rhombohedral cobalt metastannate (R-3) | PBEsol | lowest optical phonon frequency at Γ (imaginary shown as negative) 130.1 cm⁻¹
trigonal Hf$_2$S$_2$SeTe (P3m1), lattice fixed to that of Ti$_2$S$_2$SeTe | rVV10 | lowest optical phonon frequency at Γ (imaginary shown as negative) 32.14 cm⁻¹
B19 PdTi (Pmma), (100) plane strained biaxially by +1.2% | HSE12 | lowest optical phonon frequency at Γ (imaginary shown as negative) 78.46 cm⁻¹
monoclinic Cu$_2$MgSiSeTe$_3$ (Cm) | r²SCAN | lowest optical phonon frequency at Γ (imaginary shown as negative) 52.82 cm⁻¹
Ta4ZnAlN2 (P-6m2) | PBEsol | lowest optical phonon frequency at Γ (imaginary shown as negative) 58.36 cm⁻¹
TaCo2Ga (Fm-3m), -2.4% biaxial strain in the (001) plane | PET-OMat-S (machine-learned potential) | lowest optical phonon frequency at Γ (imaginary shown as negative) 157.3 cm⁻¹
rhombohedral Ga$_2$B$_2$AsSb$_3$ (R3m) | MACE-MPA-0 (machine-learned potential) | lowest optical phonon frequency at Γ (imaginary shown as negative) 41.12 cm⁻¹
tetragonal Mo$_2$V$_5$ (I4/mmm) | HSE06 | lowest optical phonon frequency at Γ (imaginary shown as negative) -43.06 cm⁻¹
Sn3S2SeTe3 (R3) | r2SCAN+rVV10 | lowest optical phonon frequency at Γ (imaginary shown as negative) 55.30 cm⁻¹
orthorhombic VTi$_3$C$_2$N$_2$ (Cmmm) | MACE-MPA-0 (machine-learned potential) | lowest optical phonon frequency at Γ (imaginary shown as negative) 149.7 cm⁻¹
Rb2CaCdF6 (Fm-3m) | SevenNet-l3i5+D3(BJ) (machine-learned potential) | lowest optical phonon frequency at Γ (imaginary shown as negative) -62.80 cm⁻¹
tetragonal AuPtZn$_2$Ba (I4mm) | PBEsol | lowest optical phonon frequency at Γ (imaginary shown as negative) 58.44 cm⁻¹ | basal-plane ρ$_e$-ph at 300 K 18.69 μΩ-cm | ρ$_c$ (phonon-limited, 300 K) 21.66 μΩ-cm | λ 0.448 | electron mean free path at 300 K 7.389 nm